Computed values

Calculations on Ge at the Al position (Ge(Al)) in Ti2AlN MAX phase (1 in 8) with DFT (r2SCAN) yield a density of states within about 0.4 eV of the Fermi level of 0.416 states/eV per atom.
Calculations on Sb at the As position (Sb(As)) in orthorhombic MoGaAs [Fmm2, No. 42] (under +0.8% of biaxial strain in the (110) plane, 20% Sb) with DFT (PBEsol) yield a density of states within about 0.4 eV of the Fermi level of 0.275 states/eV per atom.
With DFT (PBEsol), we obtain for vanadium at the Hf position (next to 1 C and 2 N) in orthorhombic Hf4CN [Cmmm, No. 65] (25% V) a density of states within about 0.4 eV of the Fermi level of 0.556 states/eV per atom.
With r2SCAN+rVV10, we obtain for MgMo4Al [C2/m] a density of states within about 0.4 eV of the Fermi level of 0.702 states/eV per atom.
With DFT (PBEsol), we obtain for monoclinic ZrTa2C3 [C2/m, No. 12] a density of states within about 0.4 eV of the Fermi level of 0.291 states/eV per atom.
With DFT (PBEsol), we obtain for hexagonal Ti2Ga [P63/mmc, No. 194] a density of states within about 0.4 eV of the Fermi level of 1.053 states/eV per atom.
With DFT-LDA, we obtain for tetragonal Li2Ga2SiGe [P-4m2, No. 115] a density of states within about 0.4 eV of the Fermi level of 0.060 states/eV per atom.
With DFT-LDA, we obtain for a neutral Ti-on-In antisite defect (Ti(In)) in hexagonal Ti4InAlC2 [P-6m2, No. 187] (under -1.5% of biaxial strain in the (0001) plane, 32-atom cell) a density of states within about 0.4 eV of the Fermi level of 0.569 states/eV per atom.